Calculated properties

Within DFT (PBEsol), CsRbLi<sub>4</sub>Br<sub>6</sub> in C2/m is found to have a lowest q = 0 optical phonon frequency ν<sub>opt</sub> (minus sign if imaginary) of 28.23 cm⁻¹.
Within DFT (PBE), hcp Cu ((11-20)-plane biaxial strain: -2.4%) is found to have a lowest q = 0 optical phonon frequency ν<sub>opt</sub> (minus sign if imaginary) of 114.6 cm⁻¹.
RuIr<sub>3</sub>Si<sub>8</sub> in C2/m was studied in PET-OMat-S (machine-learned potential), where its lowest q = 0 optical phonon frequency ν<sub>opt</sub> (minus sign if imaginary) equals 71.24 cm⁻¹.
Ga<sub>2</sub>AlAs<sub>3</sub> in Imm2 (ε_[010] = +1.6%, uniaxial) was studied in DFT (r2SCAN), where its lowest q = 0 optical phonon frequency ν<sub>opt</sub> (minus sign if imaginary) equals 83.52 cm⁻¹.
Within DFT (PBEsol), LaCuOSe in P4/nmm ((001)-plane biaxial strain: +1%) is found to have a lowest q = 0 optical phonon frequency ν<sub>opt</sub> (minus sign if imaginary) of 47.55 cm⁻¹, a mean electronic dielectric constant ε<sub>∞</sub> of 8.385 and a long-wavelength refractive index n<sub>∞</sub> averaged over polarisation directions of 2.896.
zinc-blende BP in F-43m (+1.5% uniaxial strain along [111]) was studied in GFN1-xTB (tight binding), where its lowest q = 0 optical phonon frequency ν<sub>opt</sub> (minus sign if imaginary) equals 762.3 cm⁻¹.
Within PET-OMat-S (machine-learned potential), ThRh<sub>2</sub> in P6<sub>3</sub>/mmc (P = 4.5 GPa) is found to have a lowest q = 0 optical phonon frequency ν<sub>opt</sub> (minus sign if imaginary) of 70.00 cm⁻¹.
Within PBE+D3, SiC in R-3m is found to have a lowest q = 0 optical phonon frequency ν<sub>opt</sub> (minus sign if imaginary) of 204.0 cm⁻¹.
Within DFT (PBE), K<sub>2</sub>NiF<sub>6</sub> in Fm-3m is found to have a lowest q = 0 optical phonon frequency ν<sub>opt</sub> (minus sign if imaginary) of 58.63 cm⁻¹, a mean electronic dielectric constant ε<sub>∞</sub> of 2.320, a long-wavelength refractive index n<sub>∞</sub> averaged over polarisation directions of 1.523 and a refractive index difference n<sub>e</sub> − n<sub>o</sub> of 0.000.
Within DFT (PBEsol), Ba<sub>2</sub>ZrSnO<sub>6</sub> in P4/mmm ((110)-plane biaxial strain: -1.2%) is found to have a lowest q = 0 optical phonon frequency ν<sub>opt</sub> (minus sign if imaginary) of 87.05 cm⁻¹, a mean electronic dielectric constant ε<sub>∞</sub> of 4.683 and a long-wavelength refractive index n<sub>∞</sub> averaged over polarisation directions of 2.164.
Within MACE-MPA-0 (machine-learned potential), anti-CdI2-type W<sub>2</sub>C is found to have a lowest q = 0 optical phonon frequency ν<sub>opt</sub> (minus sign if imaginary) of 81.02 cm⁻¹.
Within GFN1-xTB (tight binding), hcp Ag ((0001)-plane biaxial strain: -2.4%) is found to have a lowest q = 0 optical phonon frequency ν<sub>opt</sub> (minus sign if imaginary) of 54.79 cm⁻¹.
Within SevenNet-0 (machine-learned potential), Si<sub>3</sub>CO<sub>8</sub> in C2 is found to have a lowest q = 0 optical phonon frequency ν<sub>opt</sub> (minus sign if imaginary) of 50.05 cm⁻¹.
GaScO<sub>3</sub> in R-3c (fixed InScO<sub>3</sub> cell) was studied in DFT (PBEsol), where its lowest q = 0 optical phonon frequency ν<sub>opt</sub> (minus sign if imaginary) equals -65.09 cm⁻¹.
Within PET-MAD-S 1.6 (machine-learned potential), Cd<sub>3</sub>HgZn<sub>2</sub>S<sub>6</sub> in P3m1 is found to have a lowest q = 0 optical phonon frequency ν<sub>opt</sub> (minus sign if imaginary) of 21.74 cm⁻¹.
MgZnSiO<sub>4</sub> in I2<sub>1</sub>2<sub>1</sub>2<sub>1</sub> was studied in SevenNet-l3i5 (machine-learned potential), where its lowest q = 0 optical phonon frequency ν<sub>opt</sub> (minus sign if imaginary) equals 95.99 cm⁻¹.
ReO<sub>3</sub> in P6<sub>3</sub>22 was studied in DFT (PBE), where its lowest q = 0 optical phonon frequency ν<sub>opt</sub> (minus sign if imaginary) equals 205.6 cm⁻¹.
Ca<sub>3</sub>Hf<sub>3</sub>Si<sub>2</sub>C<sub>2</sub> in P-4m2 was studied in PET-MAD-S 1.6 (machine-learned potential), where its lowest q = 0 optical phonon frequency ν<sub>opt</sub> (minus sign if imaginary) equals 59.88 cm⁻¹.
Within r²SCAN+rVV10, La<sub>2</sub>Si<sub>2</sub>O<sub>7</sub> in Fd-3m (ε_[001] = -2.4%, uniaxial) is found to have a lowest q = 0 optical phonon frequency ν<sub>opt</sub> (minus sign if imaginary) of 38.23 cm⁻¹.
Within DFT-LDA, CuCoAl<sub>2</sub> in P4/mmm is found to have a lowest q = 0 optical phonon frequency ν<sub>opt</sub> (minus sign if imaginary) of 158.7 cm⁻¹.
Cu2BrI in Pmc21 was studied in GFN1-xTB (tight binding), where its lowest q = 0 optical phonon frequency ν<sub>opt</sub> (minus sign if imaginary) equals 39.43 cm⁻¹.
Ga4PAs2Sb in Pm was studied in DFT (PBE), where its lowest q = 0 optical phonon frequency ν<sub>opt</sub> (minus sign if imaginary) equals 55.01 cm⁻¹.
CoNiGeSi in P21 was studied in PET-OMat-S (machine-learned potential), where its lowest q = 0 optical phonon frequency ν<sub>opt</sub> (minus sign if imaginary) equals 127.9 cm⁻¹.
GaAl<sub>2</sub>As<sub>3</sub> in P3m1 (+2.4% biaxial strain parallel to (0001), zero out-of-plane strain) was studied in GFN1-xTB (tight binding), where its lowest q = 0 optical phonon frequency ν<sub>opt</sub> (minus sign if imaginary) equals 46.60 cm⁻¹.
ordered Hg<sub>0.5</sub>Zn<sub>0.5</sub>Se in R3m ((0001)-plane biaxial strain: +2%) was studied in DFT (PBEsol), where its lowest q = 0 optical phonon frequency ν<sub>opt</sub> (minus sign if imaginary) equals 32.01 cm⁻¹.
Within DFT (PBEsol), B<sub>4</sub>NP<sub>2</sub>As in Amm2 is found to have a lowest q = 0 optical phonon frequency ν<sub>opt</sub> (minus sign if imaginary) of 168.8 cm⁻¹.
Within DFT (PBEsol), a sheet of CdCl<sub>2</sub> is found to have a lowest q = 0 optical phonon frequency ν<sub>opt</sub> (minus sign if imaginary) of 124.9 cm⁻¹.
Within DFT (PBE), NiAs-type NiS ((0001)-plane biaxial strain: +2.4%) is found to have a lowest q = 0 optical phonon frequency ν<sub>opt</sub> (minus sign if imaginary) of 45.05 cm⁻¹.
Within DFT (r2SCAN), Pb2SnTiO6 in Pmm2 is found to have a lowest q = 0 optical phonon frequency ν<sub>opt</sub> (minus sign if imaginary) of -36.65 cm⁻¹.
SnGe<sub>2</sub>Se<sub>2</sub>Te in P-3m1 was studied in SevenNet-l3i5 (machine-learned potential), where its lowest q = 0 optical phonon frequency ν<sub>opt</sub> (minus sign if imaginary) equals -75.77 cm⁻¹.
Within MACE-MPA-0 (machine-learned potential), rutile SnO<sub>2</sub> in P4<sub>2</sub>/mnm ((001)-plane biaxial strain: -1.6%) is found to have a lowest q = 0 optical phonon frequency ν<sub>opt</sub> (minus sign if imaginary) of 96.46 cm⁻¹.
Within PET-MAD-S 1.6 (machine-learned potential), Al3P2As in P3m1 is found to have a lowest q = 0 optical phonon frequency ν<sub>opt</sub> (minus sign if imaginary) of 79.43 cm⁻¹.